DFT results

Ba2BiNbO6 (Fm-3m) by r2SCAN => average volume per atom 15.9 Å³/atom
LiBeN (P4/nmm) by QSGW with the vertex => fundamental gap from vertex-corrected quasiparticle self-consistent GW 6.37 eV, E_g^dir (QSGW + vertex) 6.69 eV